DFT results

r²SCAN gives Y3Mn2N6 [#139] a unscreened plasma energy of free electrons of 3.30 eV, a least unscreened plasma energy over polarisations of 0.24 eV, a lowest plasmon of 12.60 eV, a sunlight absorbed by an opaque piece of 62 %, a daylight through a 10 nm film of 44 % and a width of hyperbolic range of 0.64 eV. r²SCAN gives Heusler Pd2HfAl [Fm-3m] a unscreened plasma energy of free electrons of 4.88 eV, a lowest plasmon of 13.77 eV, a plasmonic quality −ε1/ε2 at 633 nm of 0.53, a sunlight absorbed by an opaque piece of 44 %, a daylight through a 10 nm film of 49 % and a mean interband ε2 from 800 to 2500 nm of 30. r²SCAN predicts that YRh4Ga6 [#187] has a unscreened plasma energy of free electrons of 4.36 eV, a least unscreened plasma energy over polarisations of 3.06 eV, a lowest plasmon of 14.90 eV, a plasmonic quality −ε1/ε2 at 633 nm of 0.29, a sunlight absorbed by an opaque piece of 35 % and a daylight through a 10 nm film of 26 %. r²SCAN gives BaMgPt [#62] a unscreened plasma energy of free electrons of 3.16 eV, a least unscreened plasma energy over polarisations of 2.90 eV, a lowest plasmon of 7.11 eV, a plasmonic quality −ε1/ε2 at 633 nm of 0.53, a sunlight absorbed by an opaque piece of 43 % and a daylight through a 10 nm film of 43 %.